Computed values

* heavily doped SiGe (F-43m) with 1.56% substitution of Si by Bi ([Bi] = 3.7×10²⁰ cm⁻³), long-range-ordered alloy, regularly spaced neutral dopants, constrained to the pristine r2SCAN cell, no SO coupling: TASK on r2SCAN geometries (remark: not checked against measurements) dopant scattering potential for electrons (rms matrix element times cell volume, between states 0.57 Å⁻¹ apart and 0.04 eV from the band edge) 80 eV Å³
* β-Ga2O3 (C2/m) with Ge on 2.5% of the Ga sites (9.5×10²⁰ cm⁻³), periodic array of neutral dopants, site beside 4 O, at the undoped r2SCAN lattice, site symmetry m, no spin-orbit coupling: r2SCAN meta-GGA (remark: not checked against measurements; another form is close in energy, and other methods may prefer it) dopant scattering potential for electrons (rms matrix element times cell volume, between states 0.67 Å⁻¹ apart and 1.19 eV from the band edge) 80 eV Å³
* 3C polytype of SiC (F-43m) with antimony substituting for 3.12% of the carbon at a dopant density of 1.5×10²¹ cm⁻³, neutral dopants in a periodic supercell, undoped r2SCAN lattice parameters, without SOC: LAK on r2SCAN geometries (remark: not checked against measurements) dopant scattering potential for electrons (rms matrix element times cell volume, between states 1.44 Å⁻¹ apart and 0.00 eV from the band edge) 160 eV Å³
* InGaZnO4 (R3m) containing 3.1×10²¹ cm⁻³ of Ta_Zn defects (25% of Zn sites), ordered uncharged dopants of point symmetry m, crystal with separate gallium and zinc layers, r2SCAN-optimized lattice of the undoped material, spin-orbit effects ignored: r2SCAN meta-GGA (remark: not checked against measurements; another form is close in energy, and other methods may prefer it) dopant scattering potential for electrons (rms matrix element times cell volume, between states 1.12 Å⁻¹ apart and 2.69 eV from the band edge) 39 eV Å³
* C2/m β-Ga2O3 with 1.67% Cl substitution on the O sublattice (9.5×10²⁰ dopants/cm³), periodic array of neutral dopants, site beside 3 Ga (1 of them tetrahedral), at the undoped r2SCAN lattice, no spin-orbit coupling: TASK on r2SCAN geometries (remark: not checked against measurements) dopant scattering potential for electrons (rms matrix element times cell volume, between states 0.67 Å⁻¹ apart and 1.19 eV from the band edge) 40 eV Å³
* C2/m β-Ga2O3 with 1.67% W substitution on the Ga sublattice (6.3×10²⁰ dopants/cm³), dopants: neutral and periodic, site neighbors: 6 O, lattice: undoped r2SCAN, site symmetry: m, SOC: off: r2SCAN meta-GGA (remark: not checked against measurements; dopant states pin the Fermi level, so the carrier count is an estimate) dopant scattering potential for electrons (rms matrix element times cell volume, between states 0.56 Å⁻¹ apart and 0.92 eV from the band edge) 21 eV Å³
* InGaZnO4 (R3m) with Ti on 25% of the Ga sites (3.1×10²¹ cm⁻³), crystal with Ga and Zn in separate layers, periodic array of neutral dopants, at the undoped r2SCAN lattice, no spin-orbit coupling: TASK on r2SCAN geometries (remark: not checked against measurements; dopant states pin the Fermi level, so the carrier count is an estimate) dopant scattering potential for electrons (rms matrix element times cell volume, between states 1.12 Å⁻¹ apart and 2.69 eV from the band edge) 34 eV Å³
* InGaZnO4 (R3m) containing 1.4×10²¹ cm⁻³ of Tl_Ga defects (11.1% of Ga sites), crystalline, separate Ga and Zn layers, periodic dopants (q = 0), undoped r2SCAN cell, w/o SOC: r2SCAN meta-GGA (remark: not checked against measurements) dopant scattering potential for electrons (rms matrix element times cell volume, between states 0.73 Å⁻¹ apart and 1.51 eV from the band edge) 170 eV Å³
* heavily yttrium-doped ZnO (P63mc, 2.78% of the zinc replaced, 1.2×10²¹ dopant atoms/cm³), neutral dopants in a periodic supercell, undoped r2SCAN lattice parameters, without SOC: HSE06 on r2SCAN geometries (remark: not checked against measurements) dopant scattering potential for electrons (rms matrix element times cell volume, between states 0.60 Å⁻¹ apart and 1.05 eV from the band edge) 35 eV Å³
* silicon (space group Fd-3m) substitutionally doped with antimony to 9.2×10²⁰ atoms/cm³ (1.85 atomic percent), neutral dopants in a periodic supercell, undoped r2SCAN lattice parameters, without SOC: LAK on r2SCAN geometries (remark: not checked against measurements) dopant scattering potential for electrons (rms matrix element times cell volume, between states 1.09 Å⁻¹ apart and 0.14 eV from the band edge) 24 eV Å³
* 4H-SiC (P63mc) with N on 2.78% of the C sites (1.3×10²¹ cm⁻³), periodic array of neutral dopants, site beside 4 Si (hexagonal), at the undoped r2SCAN lattice, site symmetry 3m, no spin-orbit coupling: LAK on r2SCAN geometries (remark: not checked against measurements; another form is close in energy, and other methods may prefer it) dopant scattering potential for electrons (rms matrix element times cell volume, between states 0.79 Å⁻¹ apart and 0.40 eV from the band edge) 20 eV Å³
* heavily tin-doped Si3Ge (P-4m2) with 12.5% germanium-site substitution (1.5×10²¹ cm⁻³), long-range-ordered alloy, regularly spaced neutral dopants, constrained to the pristine r2SCAN cell, no SO coupling: HSE06 on r2SCAN geometries (remark: not checked against measurements) dopant scattering potential for electrons (rms matrix element times cell volume, between states 1.14 Å⁻¹ apart and 0.20 eV from the band edge) 8 eV Å³